When the reaction O-[C3H9Si]* + Ir(MeCp)(chd) → O-Ir(chd)* + [C3H9Si]MeCp (Ir(MeCp)(chd) = (1,3-cyclohexadiene)(methylcyclopentadienyl)iridium) at a full inhibitor layer of (dimethylamino)trimethylsilane (bound by SiMe3(NMe2) + H* → SiC3H9* + C2H7N; 0.7 per nm²) on SiOCH, modeled as methylated amorphous SiO₂ with 2.8 Si-CH₃ and 1.4 OH per nm² (1.45 nm² cell, gas at 10 Pa) is calculated with transition-state theory on HSE06-D3(BJ)//r²SCAN+rVV10 (remark: not checked against measurements; a higher saddle may lie on the way; one patch of a glass that a learned potential made; the slab may have a lower form; with estimated vibrations), the log10 k_fwd (k_fwd in s⁻¹, adsorbed reactant) at 250 °C is -21.4.
We ran transition-state theory on ωB97M-V//r²SCAN+rVV10 on the reaction HfCl4 → HfCl3* + Cl* at a full inhibitor layer of FC6H4NH2 (bound by FC6H4NH2 + OH* → C6H5NF* + H2O; 3.3 per nm²) on a-HfO₂ (6.7 OH/nm²) (1.19 nm² cell, gas at 10 Pa) (remark: not checked against measurements; from a constrained structure, not a true saddle; one patch of a glass that a learned potential made; the top may be a constrained point on the way into the layer; the top of the way in, as none of the reaction's own was located; with estimated vibrations) and found that its log10 k_fwd (k_fwd in s⁻¹, adsorbed reactant) at 250 °C is 5.2.